Within diffusion Monte Carlo on cohesion (with LDA's fixed nodes), orthorhombic LiCaN [Pnma, no. 62] is found to have a DMC cohesive energy of 3.47 eV per atom.

Within diffusion Monte Carlo on cohesion (with LDA's fixed nodes), LiAlTe2 [I-42d] is found to have a DMC cohesive energy of 3.42 eV per atom.

Within diffusion Monte Carlo on cohesion (with LDA's fixed nodes), alpha-Ba<sub>2</sub>P<sub>2</sub>O<sub>7</sub> is found to have a DMC cohesive energy of 5.71 eV per atom.

Within diffusion Monte Carlo on cohesion (with LDA's fixed nodes), ZnBeSe2 [I-42d] is found to have a DMC cohesive energy of 3.39 eV per atom.